Calculated properties

6R-TaSe2 (R3m)
functional: r²SCAN+rVV10
magnetisation: 0.062 T
spin polarisation at Fermi level: -26 %

RbNa2MnI6 (P1)
functional: r²SCAN+U+rVV10
magnetisation: 0.12 T
spin polarisation at Fermi level: 95 %

CoNi4Ir2 (C2/m)
functional: r2SCAN
magnetisation: 0.90 T
spin polarisation at Fermi level: -41 %

NaGdBr4 (P-1)
functional: r²SCAN+rVV10
magnetisation: 0.46 T

Ba2RhIn (Cm)
functional: r²SCAN+rVV10
magnetisation: 0.034 T
spin polarisation at Fermi level: 11 %

Fe8Co2Ge (C2/m)
functional: r2SCAN
magnetisation: 2.24 T
spin polarisation at Fermi level: -34 %

Eu(TeO3)I (P21/c)
functional: r²SCAN+rVV10
magnetisation: 0.58 T

Heusler Co2NbAl
functional: r2SCAN
magnetisation: 0.45 T
spin polarisation at Fermi level: 100 %
measured: saturation moment per atom 0.338 μB (L2_1)

RbPuTe2 (P63/mmc)
functional: r²SCAN+rVV10
magnetisation: 0.38 T

Ti11Ni4Ga9 (Cmmm)
functional: r2SCAN
magnetisation: 0.13 T
spin polarisation at Fermi level: 17 %

Rb3Y2CrSe6 (C2/m)
functional: r²SCAN+rVV10
magnetisation: 0.10 T

EuMnCoGe2 (I-4m2)
functional: r2SCAN
magnetisation: 1.18 T
spin polarisation at Fermi level: 56 %

Sr12Mn6O23 (P-1)
functional: r²SCAN+U
magnetisation: 0.13 T

K2Pu3O8(TeO3)2 (P-1)
functional: r²SCAN+U
magnetisation: 0.20 T

Ti2V5W5 (P3m1)
functional: r2SCAN
magnetisation: 0.26 T
spin polarisation at Fermi level: -12 %

K2NaNpBr6 (P21/c)
functional: r²SCAN+rVV10
magnetisation: 0.14 T

NpAm6O12 (R-3)
functional: r²SCAN+U
magnetisation: 1.50 T
spin polarisation at Fermi level: 100 %

Ti2MnPt (P4/mmm)
functional: r2SCAN
magnetisation: 0.17 T
spin polarisation at Fermi level: -28 %

MoMnB3 (Cmcm)
functional: r2SCAN
magnetisation: 0.55 T
spin polarisation at Fermi level: -12 %

perovskite LiEuH3
functional: r2SCAN
magnetisation: 1.58 T
spin polarisation at Fermi level: 100 %

Sc2Co7 (C2/m)
functional: r2SCAN
magnetisation: 1.04 T
spin polarisation at Fermi level: -55 %

Y6Co2In (Immm)
functional: r2SCAN
magnetisation: 0.019 T
spin polarisation at Fermi level: 0.0 %

CaNi5As2 (Immm)
functional: r2SCAN
magnetisation: 0.094 T
spin polarisation at Fermi level: -11 %

Ti4NiInN2 (P-6m2)
functional: r2SCAN
magnetisation: 0.007 T
spin polarisation at Fermi level: 0.0 %